Relaxed structures from a DFT study of the reaction O-W(NtBu)2(NMe2)* + H2 → O-WH(NtBu)2* + HNMe2 (co-reactant's ligand exchange; following O-H* + W(NtBu)2(NMe2)2 → O-W(NtBu)2(NMe2)* + HNMe2; the grafted W is bonded to one O of the surface) on α-cristobalite SiO2(101) with 4.9 single silanols per nm²

They can include metastable forms, forms that only their symmetry keeps from distorting, and reference structures, such as a clean host or a free molecule. Many lattices were held, and may come from another functional. Learned potentials proposed many of the starting structures, and made any amorphous part.

A slab (10 C, 39 H, 3 N, 64 O, 32 Si and 1 W atoms), relaxed in r2SCAN+rVV10 with the first 40 atoms held:
149
Lattice="12.8567 0 0 -2.0524 12.6918 0 0 0 27.5" pbc="T T F"
H 7.08 2.814 6
H 3.353 5.987 6
H -0.375 9.16 6
H 8.755 12.333 6
H 1.73 0.184 6.474
H 10.859 3.357 6.474
H 7.132 6.53 6.474
H 3.405 9.703 6.474
O 5.86 1.102 7.332
O 2.133 4.275 7.332
O 11.262 7.448 7.332
O 7.535 10.621 7.332
Si 6.589 2.542 7.355
Si 2.862 5.715 7.355
Si -0.866 8.888 7.355
Si 8.264 12.061 7.355
Si 2.254 0.294 7.843
O 9.266 0.518 7.774
Si 11.383 3.467 7.843
O 5.539 3.691 7.774
Si 7.656 6.64 7.843
O 1.812 6.864 7.774
Si 3.929 9.813 7.843
O 10.942 10.037 7.774
O 0 2.816 7.898
O 9.129 5.989 7.898
O 5.402 9.162 7.898
O 1.675 12.335 7.898
Si 5.232 0.017 8.345
O 2.383 1.84 8.29
Si 1.505 3.19 8.345
O 11.512 5.013 8.29
Si 10.634 6.363 8.345
O 7.785 8.186 8.29
Si 6.907 9.536 8.345
O 4.058 11.358 8.29
O 7.806 2.577 8.414
O 4.078 5.75 8.414
O 0.351 8.923 8.414
O 9.48 12.096 8.414
Si 10.774 11.238 8.848
Si 9.109 1.72 8.854
O 10.409 2.678 8.866
Si 5.378 4.892 8.856
O 6.681 5.847 8.866
Si 1.651 8.065 8.853
O 2.955 9.019 8.867
O -0.774 12.187 8.869
O 5.246 0.658 9.832
O 1.526 3.839 9.817
O 10.672 7.002 9.825
O 6.936 10.167 9.828
O 10.515 10.66 10.334
O 8.946 1.149 10.358
O 5.187 4.32 10.357
O 1.453 7.491 10.352
O 0.126 2.118 11.228
O 9.215 5.314 11.214
O 5.503 8.481 11.244
O 1.769 11.644 11.19
Si 4.605 0.373 11.289
Si 0.876 3.556 11.259
Si 9.999 6.731 11.26
Si 6.28 9.905 11.274
O -0.169 4.739 11.611
O 8.973 7.927 11.603
O 5.257 11.102 11.618
O 3.587 1.564 11.691
Si 11.053 10.825 11.849
Si 9.423 1.354 11.894
Si 5.668 4.511 11.894
Si 1.929 7.682 11.888
O -0.335 10.17 11.959
O 7.147 3.907 12.125
O 3.406 7.075 12.118
O 10.898 0.751 12.157
O 9.533 2.92 12.284
O 5.78 6.073 12.292
O 2.037 9.242 12.298
Si 1.182 10.614 12.298
O -1.655 12.379 12.265
O 5.773 0.352 12.407
Si 12.458 1.09 12.376
O 2.048 3.6 12.365
Si 8.69 4.292 12.366
O 11.152 6.739 12.397
Si 4.949 7.454 12.376
O 7.448 9.92 12.395
Si -0.383 5.874 12.748
O 8.364 0.574 12.828
Si 3.346 2.731 12.797
O 4.636 3.712 12.849
O 0.887 6.873 12.829
Si 8.759 9.047 12.754
O 10.039 10.037 12.841
Si 5.072 12.229 12.773
O 1.289 11.36 13.713
O -0.128 1.773 13.834
O 8.906 5.011 13.819
O 5.118 8.151 13.842
H 0.805 1.792 14.112
O 2.914 2.145 14.24
H 9.811 4.965 14.162
O -0.72 5.166 14.178
H 8.688 7.388 14.249
H 6.025 8.239 14.168
O 8.441 8.319 14.177
O 4.972 11.543 14.239
H -0.351 4.286 14.324
H 4.575 10.666 14.291
H 3.473 1.535 14.797
H 6.629 1.308 15.084
H 2.802 7.945 15.118
H 5.501 2.678 15.163
W 1.34 11.599 15.606
C 6.1 1.984 15.758
H 1.206 7.707 15.86
H 10.598 10.761 15.855
N 4.227 0.439 15.993
H -0.828 9.734 16.029
C 2.275 7.807 16.065
H -0.004 0.496 16.239
H 6.843 2.567 16.31
H 4.583 9.275 16.313
N -0.474 11.803 16.254
N 2.047 10.185 16.359
C -1.324 10.628 16.413
H 2.63 6.878 16.521
H 1.592 1.179 16.625
C 5.228 1.187 16.734
C 0.942 0.316 16.765
H 4.575 12.241 16.881
C 2.544 8.995 16.997
H 3.83 2.815 17.077
C 4.047 9.127 17.253
C 6.1 0.234 17.549
H -1.571 10.465 17.471
C 4.475 2.151 17.66
H 4.429 8.217 17.725
H 0.72 0.208 17.837
H 4.253 9.975 17.91
H 6.836 0.796 18.131
H 0.723 8.723 18.145
H 5.183 2.765 18.223
H 3.431 12.339 18.236
C 1.798 8.811 18.322
H 3.854 1.593 18.367
H 2.141 7.905 18.829
H 1.972 9.667 18.98

A slab (8 C, 34 H, 2 N, 64 O, 32 Si and 1 W atoms), relaxed in r2SCAN+rVV10 with the first 40 atoms held:
141
Lattice="12.8567 0 0 -2.0524 12.6918 0 0 0 27.5" pbc="T T F"
H 7.08 2.814 6
H 3.353 5.987 6
H -0.375 9.16 6
H 8.755 12.333 6
H 1.73 0.184 6.474
H 10.859 3.357 6.474
H 7.132 6.53 6.474
H 3.405 9.703 6.474
O 5.86 1.102 7.332
O 2.133 4.275 7.332
O 11.262 7.448 7.332
O 7.535 10.621 7.332
Si 6.589 2.542 7.355
Si 2.862 5.715 7.355
Si -0.866 8.888 7.355
Si 8.264 12.061 7.355
Si 2.254 0.295 7.843
O 9.267 0.518 7.773
Si 11.383 3.467 7.843
O 5.539 3.691 7.773
Si 7.656 6.64 7.843
O 1.812 6.864 7.773
Si 3.929 9.813 7.843
O 10.941 10.037 7.773
O 0 2.816 7.898
O 9.129 5.989 7.898
O 5.402 9.162 7.898
O 1.675 12.335 7.898
Si 5.232 0.017 8.345
O 2.383 1.84 8.29
Si 1.505 3.19 8.345
O 11.512 5.013 8.29
Si 10.634 6.363 8.345
O 7.785 8.186 8.29
Si 6.907 9.536 8.345
O 4.058 11.358 8.29
O 7.806 2.577 8.414
O 4.078 5.75 8.414
O 0.351 8.923 8.414
O 9.481 12.096 8.414
Si 9.105 1.718 8.856
O 10.407 2.675 8.865
Si 5.379 4.894 8.852
O 6.681 5.85 8.864
Si 1.651 8.064 8.852
O 2.953 9.021 8.866
Si 10.779 11.238 8.853
O -0.774 12.192 8.865
O 5.226 0.669 9.822
O 1.523 3.83 9.823
O 10.652 7.001 9.826
O 6.936 10.188 9.817
O 1.463 7.472 10.344
O 10.573 10.658 10.347
O 8.916 1.146 10.359
O 5.195 4.329 10.354
O 0.058 2.168 11.238
O 9.202 5.331 11.245
O 5.451 8.526 11.201
Si 6.246 9.938 11.246
O 1.712 11.722 11.246
Si 4.558 0.445 11.273
Si 0.844 3.586 11.261
Si 9.978 6.754 11.266
O 3.567 1.665 11.634
O -0.177 4.8 11.579
O 8.952 7.958 11.596
O 5.221 11.141 11.57
Si 9.383 1.348 11.899
Si 5.658 4.56 11.889
Si 1.924 7.703 11.88
Si 11.05 10.863 11.882
O 3.4 7.105 12.149
O -0.336 10.243 12.112
O 10.858 0.752 12.155
O 7.122 3.942 12.16
O 2.039 9.274 12.223
O 9.481 2.911 12.291
O 5.788 6.13 12.255
O -1.684 12.429 12.258
O 5.747 0.456 12.375
Si 12.41 1.125 12.382
O 1.991 3.618 12.397
Si 8.673 4.304 12.393
O 11.137 6.783 12.396
Si 4.945 7.5 12.358
O 7.398 9.95 12.383
Si 1.207 10.652 12.361
Si -0.396 5.914 12.737
Si 8.719 9.085 12.739
Si 4.993 12.258 12.721
O 8.333 0.538 12.836
Si 3.328 2.789 12.789
O 4.591 3.806 12.837
O 0.872 6.916 12.828
O 9.993 10.078 12.829
O -0.2 1.809 13.842
O 5.19 8.223 13.806
O 1.49 11.301 13.806
O 8.912 5.001 13.85
H 6.105 8.188 14.129
O 4.64 11.5 14.132
H 0.701 1.745 14.192
O 2.997 2.144 14.228
H 9.824 4.964 14.176
O -0.741 5.182 14.152
O 8.351 8.363 14.155
H 4.894 10.568 14.206
H -0.356 4.311 14.305
H 8.719 7.485 14.314
H 3.691 1.659 14.751
H 6.001 2.904 14.751
H 7.285 1.709 15.021
C 6.604 2.408 15.515
W 2.276 11.753 15.499
N 4.877 0.73 15.805
H 3.493 8.045 15.827
H 7.206 3.167 16.024
H 5.465 9.546 16.337
H 0.824 11.87 16.357
C 5.714 1.674 16.524
H 4.171 3.209 16.5
N 2.995 10.581 16.568
H 2.036 8.108 16.842
C 3.127 8.183 16.847
H 7.234 0.228 17.041
C 4.785 2.671 17.227
C 3.563 9.548 17.389
C 5.09 9.665 17.357
C 6.58 0.942 17.547
H 3.528 7.379 17.472
H 5.41 10.638 17.735
H 5.378 3.4 17.787
H 4.123 2.148 17.921
H 5.539 8.883 17.976
H 7.201 1.652 18.102
H 5.953 0.392 18.254
H 1.955 9.699 18.835
C 3.046 9.745 18.819
H 3.357 10.716 19.208
H 3.44 8.96 19.471

A slab (8 C, 34 H, 2 N, 64 O, 32 Si and 1 W atoms), relaxed in r2SCAN+rVV10 with the first 40 atoms held:
141
Lattice="12.8567 0 0 -2.0524 12.6918 0 0 0 27.5" pbc="T T F"
H 7.08 2.814 6
H 3.353 5.987 6
H -0.375 9.16 6
H 8.755 12.333 6
H 1.73 0.184 6.474
H 10.859 3.357 6.474
H 7.132 6.53 6.474
H 3.405 9.703 6.474
O 5.86 1.102 7.332
O 2.133 4.275 7.332
O 11.262 7.448 7.332
O 7.535 10.621 7.332
Si 6.589 2.542 7.355
Si 2.862 5.715 7.355
Si -0.866 8.888 7.355
Si 8.264 12.061 7.355
Si 2.254 0.295 7.843
O 9.267 0.518 7.773
Si 11.383 3.467 7.843
O 5.539 3.691 7.773
Si 7.656 6.64 7.843
O 1.812 6.864 7.773
Si 3.929 9.813 7.843
O 10.941 10.037 7.773
O 0 2.816 7.898
O 9.129 5.989 7.898
O 5.402 9.162 7.898
O 1.675 12.335 7.898
Si 5.232 0.017 8.345
O 2.383 1.84 8.29
Si 1.505 3.19 8.345
O 11.512 5.013 8.29
Si 10.634 6.363 8.345
O 7.785 8.186 8.29
Si 6.907 9.536 8.345
O 4.058 11.358 8.29
O 7.806 2.577 8.414
O 4.078 5.75 8.414
O 0.351 8.923 8.414
O 9.481 12.096 8.414
Si 9.106 1.719 8.855
O 10.408 2.676 8.866
Si 5.379 4.893 8.853
O 6.681 5.849 8.865
Si 1.651 8.064 8.852
O 2.953 9.022 8.866
Si 10.78 11.238 8.854
O -0.774 12.193 8.865
O 5.226 0.665 9.823
O 1.522 3.836 9.82
O 10.651 7.002 9.825
O 6.929 10.186 9.82
O 1.463 7.471 10.344
O 10.581 10.659 10.35
O 8.924 1.147 10.358
O 5.194 4.326 10.355
O 0.059 2.178 11.24
O 9.185 5.347 11.248
O 5.441 8.537 11.218
Si 4.556 0.455 11.275
Si 0.841 3.599 11.258
Si 9.972 6.765 11.264
Si 6.24 9.947 11.251
O 1.709 11.734 11.27
O 3.564 1.68 11.62
O -0.182 4.81 11.574
O 8.953 7.977 11.586
O 5.221 11.156 11.577
Si 9.389 1.359 11.898
Si 5.655 4.558 11.892
Si 1.921 7.705 11.881
Si 11.054 10.871 11.886
O -0.335 10.251 12.132
O 10.863 0.765 12.167
O 7.119 3.942 12.167
O 5.784 6.13 12.248
O 3.394 7.103 12.156
O 2.04 9.276 12.219
O 9.486 2.925 12.279
O -1.68 12.438 12.255
O 5.746 0.477 12.375
Si 12.417 1.135 12.387
O 1.992 3.639 12.39
Si 8.67 4.312 12.393
O 11.127 6.79 12.398
Si 4.939 7.499 12.365
O 7.393 9.96 12.387
Si 1.211 10.653 12.378
Si -0.404 5.922 12.735
Si 8.718 9.097 12.736
Si 4.993 12.281 12.72
O 8.336 0.556 12.836
Si 3.321 2.797 12.78
O 4.592 3.804 12.847
O 0.865 6.924 12.829
O 9.989 10.093 12.831
O -0.183 1.815 13.845
O 5.185 8.201 13.822
O 1.503 11.279 13.832
O 8.913 5 13.854
O -0.748 5.186 14.148
H 6.103 8.169 14.135
O 8.354 8.367 14.149
O 4.635 11.537 14.137
H 0.726 1.764 14.18
O 2.968 2.134 14.206
H 9.827 4.964 14.175
H 4.924 10.62 14.243
H -0.356 4.318 14.303
H 8.733 7.494 14.309
H 6.245 2.67 14.63
H 3.657 1.647 14.736
H 7.397 1.463 15.235
C 6.713 2.263 15.529
W 2.294 11.764 15.517
N 4.834 0.764 15.8
H 7.297 3.058 16.002
H 3.477 8.057 16.016
H 4.309 3.406 16.119
H 5.501 9.527 16.204
H 0.851 11.838 16.395
C 5.655 1.734 16.505
N 3.075 10.643 16.597
C 4.751 2.882 16.97
C 3.223 8.275 17.056
H 2.138 8.211 17.171
C 5.235 9.764 17.238
H 6.946 0.241 17.383
C 3.719 9.672 17.441
H 5.599 10.766 17.474
H 3.944 2.499 17.599
H 5.337 3.6 17.551
C 6.328 1.08 17.71
H 3.686 7.517 17.694
H 5.74 9.046 17.889
H 6.964 1.801 18.232
H 5.576 0.702 18.407
C 3.362 9.989 18.897
H 2.278 9.98 19.028
H 3.736 10.976 19.176
H 3.802 9.243 19.564

A slab (8 C, 34 H, 2 N, 64 O, 32 Si and 1 W atoms), relaxed in r2SCAN+rVV10 with the first 40 atoms held:
141
Lattice="12.8567 0 0 -2.0524 12.6918 0 0 0 27.5" pbc="T T F"
H 7.08 2.814 6
H 3.353 5.987 6
H -0.375 9.16 6
H 8.755 12.333 6
H 1.73 0.184 6.474
H 10.859 3.357 6.474
H 7.132 6.53 6.474
H 3.405 9.703 6.474
O 5.86 1.102 7.332
O 2.133 4.275 7.332
O 11.262 7.448 7.332
O 7.535 10.621 7.332
Si 6.589 2.542 7.355
Si 2.862 5.715 7.355
Si -0.866 8.888 7.355
Si 8.264 12.061 7.355
Si 2.254 0.295 7.843
O 9.267 0.518 7.773
Si 11.383 3.467 7.843
O 5.539 3.691 7.773
Si 7.656 6.64 7.843
O 1.812 6.864 7.773
Si 3.929 9.813 7.843
O 10.941 10.037 7.773
O 0 2.816 7.898
O 9.129 5.989 7.898
O 5.402 9.162 7.898
O 1.675 12.335 7.898
Si 5.232 0.017 8.345
O 2.383 1.84 8.29
Si 1.505 3.19 8.345
O 11.512 5.013 8.29
Si 10.634 6.363 8.345
O 7.785 8.186 8.29
Si 6.907 9.536 8.345
O 4.058 11.358 8.29
O 7.806 2.577 8.414
O 4.078 5.75 8.414
O 0.351 8.923 8.414
O 9.481 12.096 8.414
Si 9.107 1.719 8.855
O 10.408 2.677 8.865
Si 5.379 4.893 8.853
O 6.681 5.849 8.865
Si 1.651 8.064 8.853
O 2.953 9.022 8.866
Si 10.78 11.238 8.854
O -0.774 12.193 8.865
O 5.226 0.665 9.823
O 1.521 3.839 9.818
O 10.651 7.004 9.825
O 6.925 10.185 9.821
O 1.463 7.472 10.345
O 8.926 1.146 10.357
O 5.194 4.32 10.353
O 10.584 10.659 10.35
O 0.063 2.179 11.239
O 9.183 5.351 11.247
O 5.442 8.537 11.225
Si 4.557 0.455 11.275
Si 0.841 3.601 11.256
Si 9.972 6.767 11.264
Si 6.24 9.947 11.255
O 1.716 11.73 11.275
O 3.562 1.677 11.617
O -0.185 4.811 11.573
O 8.954 7.98 11.587
O 5.222 11.157 11.585
Si 9.394 1.361 11.896
Si 5.656 4.552 11.889
Si 1.922 7.702 11.882
Si 11.059 10.872 11.887
O -0.33 10.252 12.134
O 10.867 0.766 12.166
O 7.122 3.937 12.163
O 5.785 6.124 12.242
O 3.395 7.098 12.154
O 2.042 9.273 12.224
O 9.493 2.928 12.272
O -1.676 12.439 12.253
O 5.749 0.484 12.373
Si 12.421 1.136 12.386
O 1.994 3.644 12.385
Si 8.671 4.311 12.39
O 11.127 6.791 12.398
Si 4.941 7.493 12.367
O 7.396 9.963 12.389
Si 1.216 10.651 12.384
Si -0.405 5.922 12.734
Si 8.721 9.1 12.737
Si 4.996 12.289 12.721
O 8.341 0.562 12.834
Si 3.319 2.795 12.776
O 4.595 3.796 12.846
O 0.865 6.921 12.829
O 9.994 10.094 12.832
O -0.177 1.817 13.844
O 5.189 8.182 13.828
O 1.507 11.276 13.839
O 8.911 4.995 13.852
O -0.752 5.184 14.146
H 6.108 8.149 14.137
O 4.635 11.561 14.145
H 0.735 1.771 14.173
O 2.956 2.131 14.199
H 9.826 4.96 14.173
O 8.36 8.37 14.151
H -0.355 4.319 14.305
H 8.742 7.498 14.31
H 4.952 10.658 14.281
H 6.254 2.624 14.595
H 3.639 1.64 14.735
H 7.38 1.419 15.256
C 6.704 2.239 15.514
W 2.293 11.764 15.526
N 4.807 0.771 15.806
H 7.293 3.041 15.969
H 4.31 3.434 16.027
H 3.453 8.051 16.104
H 5.496 9.473 16.089
H 0.851 11.813 16.408
C 5.625 1.758 16.491
N 3.11 10.659 16.599
C 4.729 2.932 16.902
C 5.309 9.798 17.115
C 3.286 8.313 17.152
H 5.687 10.815 17.238
H 6.894 0.288 17.442
H 2.215 8.26 17.361
C 3.812 9.724 17.436
H 3.905 2.581 17.529
H 5.314 3.66 17.47
C 6.273 1.14 17.729
H 3.801 7.581 17.781
H 5.867 9.135 17.782
H 6.9 1.875 18.24
H 5.506 0.787 18.423
C 3.565 10.104 18.9
H 2.495 10.098 19.116
H 3.957 11.101 19.108
H 4.06 9.386 19.56

A slab (8 C, 34 H, 2 N, 64 O, 32 Si and 1 W atoms), relaxed in r2SCAN+rVV10 with the first 40 atoms held:
141
Lattice="12.8567 0 0 -2.0524 12.6918 0 0 0 27.5" pbc="T T F"
H 7.08 2.814 6
H 3.353 5.987 6
H -0.375 9.16 6
H 8.755 12.333 6
H 1.73 0.184 6.474
H 10.859 3.357 6.474
H 7.132 6.53 6.474
H 3.405 9.703 6.474
O 5.86 1.102 7.332
O 2.133 4.275 7.332
O 11.262 7.448 7.332
O 7.535 10.621 7.332
Si 6.589 2.542 7.355
Si 2.862 5.715 7.355
Si -0.866 8.888 7.355
Si 8.264 12.061 7.355
Si 2.254 0.294 7.843
O 9.266 0.518 7.774
Si 11.383 3.467 7.843
O 5.539 3.691 7.774
Si 7.656 6.64 7.843
O 1.812 6.864 7.774
Si 3.929 9.813 7.843
O 10.942 10.037 7.774
O 0 2.816 7.898
O 9.129 5.989 7.898
O 5.402 9.162 7.898
O 1.675 12.335 7.898
Si 5.232 0.017 8.345
O 2.383 1.84 8.29
Si 1.505 3.19 8.345
O 11.512 5.013 8.29
Si 10.634 6.363 8.345
O 7.785 8.186 8.29
Si 6.907 9.536 8.345
O 4.058 11.358 8.29
O 7.806 2.577 8.414
O 4.078 5.75 8.414
O 0.351 8.923 8.414
O 9.48 12.096 8.414
Si 9.107 1.719 8.855
O 10.408 2.676 8.866
Si 5.379 4.893 8.852
O 6.68 5.85 8.865
Si 1.651 8.064 8.853
O 2.953 9.022 8.866
Si 10.78 11.238 8.854
O -0.774 12.194 8.866
O 5.223 0.663 9.824
O 1.523 3.837 9.821
O 10.649 7.004 9.825
O 6.93 10.188 9.819
O 1.463 7.471 10.344
O 8.925 1.146 10.357
O 5.196 4.319 10.352
O 10.587 10.66 10.351
O 0.057 2.183 11.241
O 9.178 5.357 11.25
O 5.437 8.546 11.219
Si 4.555 0.459 11.278
Si 0.841 3.602 11.259
Si 9.97 6.772 11.264
Si 6.239 9.954 11.252
O 1.711 11.737 11.287
O 3.563 1.684 11.62
O -0.181 4.815 11.573
O 8.955 7.986 11.589
O 5.225 11.168 11.574
Si 9.394 1.365 11.894
Si 5.656 4.558 11.887
Si 1.923 7.704 11.88
Si 11.059 10.875 11.888
O -0.332 10.254 12.142
O 10.865 0.766 12.166
O 7.119 3.94 12.169
O 5.789 6.131 12.232
O 3.396 7.101 12.153
O 2.043 9.275 12.219
O 9.493 2.933 12.266
O -1.675 12.443 12.252
O 5.749 0.491 12.373
Si 12.418 1.138 12.387
O 1.988 3.638 12.395
Si 8.669 4.315 12.392
O 11.126 6.794 12.397
Si 4.942 7.498 12.36
O 7.391 9.967 12.389
Si 1.216 10.651 12.391
Si -0.405 5.926 12.734
Si 8.719 9.107 12.738
Si 4.997 12.295 12.715
O 8.339 0.57 12.835
Si 3.321 2.8 12.781
O 4.588 3.812 12.841
O 0.866 6.925 12.83
O 9.99 10.102 12.833
O -0.183 1.813 13.847
O 5.194 8.187 13.821
O 8.914 4.993 13.855
O 1.51 11.263 13.851
O -0.754 5.191 14.147
H 6.113 8.149 14.131
O 4.638 11.56 14.134
H 0.727 1.765 14.18
O 2.976 2.137 14.209
H 9.829 4.958 14.173
O 8.355 8.379 14.152
H -0.345 4.334 14.316
H 8.75 7.516 14.322
H 4.963 10.66 14.272
H 3.653 1.63 14.734
H 6.028 2.81 14.677
H 7.273 1.621 15.11
C 6.579 2.365 15.509
W 2.328 11.723 15.532
N 4.818 0.733 15.824
H 7.164 3.154 15.992
H 3.625 8.039 15.981
H 5.628 9.553 16.048
H 4.119 3.287 16.307
C 5.622 1.722 16.52
H 0.908 11.736 16.451
N 3.184 10.617 16.573
C 3.437 8.256 17.035
C 4.677 2.782 17.099
C 5.41 9.809 17.087
H 7.07 0.288 17.24
H 2.366 8.159 17.228
H 5.755 10.827 17.279
C 3.911 9.672 17.378
C 6.416 1.063 17.646
H 5.254 3.531 17.648
H 3.969 7.519 17.644
H 5.975 9.123 17.724
H 3.963 2.318 17.785
H 7.029 1.803 18.167
H 5.737 0.597 18.366
C 3.633 9.985 18.852
H 2.56 9.941 19.052
H 3.993 10.984 19.106
H 4.139 9.256 19.491

A slab (8 C, 34 H, 2 N, 64 O, 32 Si and 1 W atoms), relaxed in r2SCAN+rVV10 with the first 40 atoms held:
141
Lattice="12.8567 0 0 -2.0524 12.6918 0 0 0 27.5" pbc="T T F"
H 7.08 2.814 6
H 3.353 5.987 6
H -0.375 9.16 6
H 8.755 12.333 6
H 1.73 0.184 6.474
H 10.859 3.357 6.474
H 7.132 6.53 6.474
H 3.405 9.703 6.474
O 5.86 1.102 7.332
O 2.133 4.275 7.332
O 11.262 7.448 7.332
O 7.535 10.621 7.332
Si 6.589 2.542 7.355
Si 2.862 5.715 7.355
Si -0.866 8.888 7.355
Si 8.264 12.061 7.355
Si 2.254 0.294 7.843
O 9.266 0.518 7.774
Si 11.383 3.467 7.843
O 5.539 3.691 7.774
Si 7.656 6.64 7.843
O 1.812 6.864 7.774
Si 3.929 9.813 7.843
O 10.942 10.037 7.774
O 0 2.816 7.898
O 9.129 5.989 7.898
O 5.402 9.162 7.898
O 1.675 12.335 7.898
Si 5.232 0.017 8.345
O 2.383 1.84 8.29
Si 1.505 3.19 8.345
O 11.512 5.013 8.29
Si 10.634 6.363 8.345
O 7.785 8.186 8.29
Si 6.907 9.536 8.345
O 4.058 11.358 8.29
O 7.806 2.577 8.414
O 4.078 5.75 8.414
O 0.351 8.923 8.414
O 9.48 12.096 8.414
Si 10.775 11.238 8.849
Si 9.109 1.721 8.851
O 10.409 2.678 8.865
Si 5.379 4.891 8.851
O 6.679 5.849 8.866
Si 1.65 8.065 8.855
O 2.953 9.021 8.867
O -0.772 12.187 8.869
O 5.238 0.648 9.834
O 1.536 3.838 9.819
O 10.672 7.009 9.821
O 6.913 10.168 9.831
O 5.198 4.286 10.338
O 10.525 10.668 10.339
O 8.944 1.151 10.354
O 1.457 7.49 10.354
O 0.129 2.129 11.228
O 9.196 5.346 11.213
Si 4.604 0.414 11.299
Si 0.875 3.568 11.26
Si 9.995 6.755 11.257
O 5.467 8.54 11.299
Si 6.273 9.943 11.294
O 1.782 11.677 11.291
O -0.171 4.753 11.595
O 8.98 7.96 11.595
O 5.284 11.169 11.645
O 3.581 1.611 11.662
Si 9.438 1.382 11.88
Si 5.685 4.52 11.866
Si 1.935 7.672 11.893
Si 11.055 10.84 11.857
O -0.33 10.189 11.976
O 10.903 0.759 12.139
O 7.155 3.904 12.13
O 3.408 7.058 12.121
O 9.562 2.95 12.247
O 5.807 6.091 12.197
O 2.039 9.234 12.301
Si 1.184 10.599 12.341
O -1.646 12.395 12.268
O 5.782 0.447 12.407
Si 12.46 1.101 12.376
O 2.032 3.612 12.385
Si 8.697 4.308 12.359
O 11.15 6.752 12.391
Si 4.95 7.449 12.388
O 7.456 9.953 12.396
Si -0.39 5.879 12.741
O 8.376 0.634 12.837
Si 3.355 2.767 12.783
O 4.636 3.758 12.834
O 0.886 6.87 12.833
Si 8.76 9.071 12.756
O 10.042 10.056 12.846
Si 5.069 12.303 12.776
O -0.151 1.791 13.834
O 8.916 5.005 13.821
O 1.251 11.264 13.819
O 5.121 8.018 13.895
H 0.764 1.775 14.157
O 2.992 2.147 14.233
H 9.827 4.973 14.151
O -0.741 5.156 14.16
H 6.015 8.24 14.187
O 8.429 8.334 14.169
O 4.883 11.553 14.202
H -0.375 4.274 14.305
H 8.693 7.41 14.254
H 3.639 1.598 14.741
H 5.76 2.783 14.905
H 4.476 12.056 14.918
H 7.068 1.59 14.98
H 3.02 7.966 15.431
C 6.405 2.218 15.582
W 1.772 11.649 15.597
N 4.666 0.512 15.853
H 4.919 9.555 16.016
H 7.033 2.928 16.125
H 1.613 7.83 16.512
C 2.698 7.952 16.474
N 2.451 10.349 16.525
C 5.581 1.388 16.573
H 0.412 11.955 16.574
H 4.029 2.897 16.785
H 5.111 12.617 16.894
H 3.163 7.092 16.965
C 4.631 9.448 17.063
C 3.117 9.248 17.176
C 4.708 2.324 17.42
C 6.504 0.574 17.478
H 5.148 8.581 17.484
H 4.944 10.339 17.612
H 5.344 3.023 17.97
H 7.136 1.242 18.07
H 4.114 1.746 18.132
H 3.867 12.639 18.156
C 2.681 9.236 18.643
H 1.598 9.116 18.72
H 2.963 10.169 19.135
H 3.163 8.404 19.164
